DFT results

Q: What does DFT (LDA) give for trigonal GeS3Se3Sn2 [P3m1]?
A: The volume is 22.4 Å³/atom.

Q: What does OFR2 give for tetragonal AgAuMg2 [P4/mmm]?
A: The density of states within about 0.2 eV of the Fermi level is 0.277 states/eV per atom, the mean Fermi velocity is 11.87 10⁵ m/s and the energy relative to the Fm-3m structure is 13.34 meV/atom.